Crystal; Symmetry; experiment; Functional; Formation energy [eV per atom]
hexagonal YSi₂; -; -; BLYP; -0.34
Sc₅Sn₃; P6₃/mcm; -; HSE06+D3; -0.86
D8₈ Mn₅Si₃; -; formation enthalpy = -231 kJ/mol (298 K); optB88-vdW; -0.27
LiNb₃O₈; P2₁/c; -; LDA; -2.95